Computed values

Within HSE06, V5Al3 (100) [I-4m2, #119] (film thickness 5.5 Å) is found to have an E_vac − EF of 4.53 eV.